DFT results

* Cr5KS8(91-1) (C2/m), terminated by Cr5KS8 over Cr5KS8, from the bulk band edges: HSE06 ionization potential 5.58 eV
* beta-cadmium diphosphide (P43212), Cd vacancy migration, ion charge: 2, path: the easiest that leads in all three directions: r2SCAN on a learned potential's paths migration barrier E_m for 3D percolation 1.34 eV
* GeSiO4 (P3121), P at the Si position (PSi), Δμ at the growth limit of lowest defect ΔH_f: r2SCAN with HSE06 band edges formation energy in the +1 charge state with the Fermi level at the valence band maximum -3.66 eV, formation energy in the 0 charge state with the Fermi level at the valence band maximum 1.96 eV, formation energy in the -1 charge state with the Fermi level at the valence band maximum 7.21 eV
* In3Sr(10-10) (P63/mmc), terminated by 2 In over In: r2SCAN out-of-plane displacement of outer indium atoms (positive away from the slab centre) -0.51 Å
* AgCuPO4 (Pbca), (001) surface, ending in Ag over O: r2SCAN E_surf 0.58 J/m2
* Cu2SiS3 (Cmc21), Cu antisite on the Si site (CuSi): DD-RSH-CAM PL FWHM (300 K, hole capture, initial charge -3) 0.25 eV
* Pb9O4Br10(110) (P4/n), terminated by a half-occupied layer of PbBr over Br, from the bulk band edges: HSE06 electron affinity 3.44 eV
* monoclinic hafnium oxide (P21/c), N–F defect pair (N(O)–F(i)): r2SCAN (remark: N_O–F_i(+2) can rearrange into a lower defect; the host may rearrange around N_O–F_i(+2); N_O–F_i can rearrange into a lower defect; the host may rearrange around F_i(0); F_i can rearrange into a lower defect) pairing energy (> 0 is attractive) for (N(O)–F(i)) (q = +2) from N(O) (q = +2) + F(i) (q = 0) 1.84 eV
* CuSbS3 (R-3), W at the Sb position (WSb): r2SCAN+rVV10 with HSE06 band edges ε(+1/0) − E_v 0.63 eV, E_c − ε(+1/0) 0.24 eV, ε(0/−1) − E_v 0.86 eV, E_c − ε(0/−1) 0.01 eV
* In2SrSe4 (Fddd), vacant Sr site (VSr), 8b (0.12 0.12 0.62), allowed μ_i giving the lowest defect E_form: r2SCAN+rVV10 with HSE06 band edges formation energy in the +2 charge state with the Fermi level at the valence band maximum 0.81 eV, formation energy in the +1 charge state with the Fermi level at the valence band maximum 2.25 eV, formation energy in the 0 charge state with the Fermi level at the valence band maximum 2.01 eV, formation energy in the -1 charge state with the Fermi level at the valence band maximum 2.87 eV, formation energy in the -2 charge state with the Fermi level at the valence band maximum 3.73 eV
* La2AgP2O (C2/m), self-trapped electron: r2SCAN (remark: no self-trapped carrier was found) polaron stabilization energy 0.00 eV
* Na5Pr4Si4O16F (I-4), self-trapped hole: r2SCAN polaron stabilization energy 1.01 eV, height of the level above the top of the valence band 2.59 eV, energy cost of the lattice distortion 1.58 eV, hopping barrier 0.07 eV
* CaSnO3 (calcium stannate) (R-3), vacant Sn site (VSn): r2SCAN with HSE06 band edges N_unpaired (q = -3) 1, N_unpaired (q = -4) 0.00
* fluorite calcium fluoride, La–Na defect pair (LaCa–NaCa): HSE06 defect magnetic moment μ in the q = +1 state 1 Bohr magnetons, defect magnetic moment μ in the q = 0 state 0 Bohr magnetons, defect magnetic moment μ in the q = -1 state 1 Bohr magnetons
* Ca2Sr2As2O(116) (I4/mmm), terminated by a half-occupied layer of Ca over As, from the bulk band edges: r2SCAN+rVV10 electron affinity 1.87 eV
* ZnP2S6 (C2/c), vacant S site (VS), Wyckoff site 8f, x = 0.13, y = 0.29, z = 0.1: HSE06 (remark: further charges may be stable) ε(+2/0) − E_v 0.93 eV, E_c − ε(+2/0) 2.11 eV